DFT results

At the PBE level, a sheet of CaBr2 shows a CBM depth below vacuum of 2.58 eV.